Calculated properties

Crystal; Space group; System; Functional; Remark; Result
SiC; P3m1; +1% biaxial strain in the (11-20) plane; MACE-MPA-0 (machine-learned potential); -; "ΔE vs. the undeformed cell 3.416 meV atom⁻¹; avg. in-plane stress (+ = tension) 5.106 GPa"
Cu4In3Sn3; P3m1; -; DFT-LDA; -; D(E) averaged from about 0.2 eV below to about 0.2 eV above E_F 0.315 states/eV per atom
CsIrF6; R-3m; -0.75% uniaxial strain along [0001]; MN15-L; -; highest spin magnetic moment among all atomic sites 1.489 μB
Ta2MoO8; Cmm2; (100) in-plane biaxial strain of +2.4%; GGA-PBEsol; -; calculated smallest valence-to-conduction band gap at the same k-point 1.545 eV
Hf2PtNiSi4; Pm; (001) in-plane biaxial strain of +1.5%; GGA-PBEsol; -; "D(E) averaged from about 0.2 eV below to about 0.2 eV above E_F 0.313 states/eV per atom; ΔE vs. the undeformed cell 4.728 meV atom⁻¹; avg. in-plane stress (+ = tension) 3.317 GPa"
Nb2VSiGe5; C2; -; PET-MAD-S 1.6 (machine-learned potential); -; V/N 15.3 A^3/atom
InGaPAs; Pmm2; (001) in-plane biaxial strain of -0.8%; PET-OMAD-S (machine-learned potential); -; "ΔE vs. the undeformed cell 0.856 meV atom⁻¹; avg. in-plane stress (+ = tension) -0.723 GPa"
Sr2RhMnN; P4/mmm; -; r²SCAN; -; incompressibility 62 GPa
RhGa2; Fm-3m; -; DFT-LDA; -; "D(E) averaged from about 0.2 eV below to about 0.2 eV above E_F 0.472 states/eV per atom; average band velocity magnitude at E_F 8.416 10⁵ m/s; G_Hill 22.84 GPa; Hill Young's modulus E_H 64.94 GPa; C11 160.5 GPa; C12 126.5 GPa"
SrAu3Ni2; P6/mmm; -; vdW-DF-cx; -; "D(E) averaged from about 0.2 eV below to about 0.2 eV above E_F 0.660 states/eV per atom; highest spin magnetic moment among all atomic sites 0.000 μB"
Y5ScGa2O2; Amm2; -; SOGGA; -; D(E) averaged from about 0.2 eV below to about 0.2 eV above E_F 0.723 states/eV per atom
NbOBrI2; C2/m; (010) in-plane biaxial strain of -0.5%; MACE-MPA-0+D3(BJ) (machine-learned potential); -; V/N 29.3 A^3/atom
IrAuCd2In2; P4/mmm; -; HSE12s; -; D(E) averaged from about 0.4 eV below to about 0.4 eV above E_F 0.394 states/eV per atom
Sn3Zr2SSe9; P3m1; -; r²SCAN+D3(BJ); -; E_f -0.91 eV per atom
ordered Ga0.875Al0.125S; P3m1; -; PET-OMAD-S (machine-learned potential); doubtful: it includes the strain energy of another functional's geometry; E_f -0.69 eV per atom
ordered Ta0.5Nb0.5W3; P4/mmm; -; PET-OMat-S (machine-learned potential); -; E_f -0.07 eV per atom
CuInSbO4; Imma; -; r²SCAN; -; D(E) averaged from about 0.4 eV below to about 0.4 eV above E_F 0.225 states/eV per atom
WNiP; P-62m; [0001] axis strained uniaxially by -3.6%; MACE-MPA-0 (machine-learned potential); -; V/N 12.2 A^3/atom
Sr2LuBiO6; C2/m; (010) in-plane biaxial strain of +0.8%; r²SCAN; -; "ΔE vs. the undeformed cell 1.358 meV atom⁻¹; avg. in-plane stress (+ = tension) 2.173 GPa"
Cd3Mg3SSe5; P3m1; -; PET-OMat-S+D3(BJ) (machine-learned potential); -; E_f -0.92 eV per atom
C7Cl9N; Fdd2; -; vdW-DF-cx; doubtful; hole effective mass (harmonic mean over directions) 3.211 m0
Y2As; P4/nmm; -; PET-MAD-S 1.6 (machine-learned potential); -; E_f -1.08 eV per atom
Sc2OS2; P4/nmm; -; r²SCAN+D3(BJ); -; "D(E) averaged from about 0.2 eV below to about 0.2 eV above E_F 0.141 states/eV per atom; G_Hill 34.34 GPa; Hill Young's modulus E_H 92.26 GPa; C11 198.0 GPa; C12 66.00 GPa; C13 50.39 GPa"
HfTiFe3P2; R3m; -; DFT-LDA; doubtful: it includes the strain energy of another functional's geometry; E_f -0.87 eV per atom
MgCdHg2Te4; R3m; -; GGA-PBEsol; -; E_f -0.37 eV per atom
TaMo3; Immm; -; GGA-PBEsol; -; D(E) averaged from about 0.2 eV below to about 0.2 eV above E_F 0.460 states/eV per atom
BaMgBi2; I4/mmm; -; HSE; -; V/N 34.4 A^3/atom
Ta5Ni; P4/mmm; -; GGA-PBEsol; -; D(E) averaged from about 0.2 eV below to about 0.2 eV above E_F 1.149 states/eV per atom
Y3ScGa4; Im-3m; -; GGA-PBEsol; -; E_f -0.62 eV per atom
MgIn2O4; Cmce; lattice fixed to that of MgLa2O4; HSE; -; calculated band gap E_g 1.58 eV
cubic perovskite NaNbO3; -; P = 2 GPa; HSE; doubtful; electron effective mass m* 0.40 m0
Ta4Re; I4/m; -; AM05; -; calculated band gap E_g 0.00 eV